Simulation summary

DD-r²SCAN gives the F_C–C_Si complex in 4H-carborundum in P63mc, #186 (on the hexagonal site of Si and the quasi-cubic site of C, net spin 0 μB at charge +3 and 1 μB at charge +2, in a metastable form at charge +3) (remark: such barriers missed their lab check, and real ones can be far lower) a classical activation energy for hole capture at charge +2, from the CC diagram of 0.17 eV and a ΔE_b for h⁺ capture (Marcus), initial charge state +2 of 0.20 eV.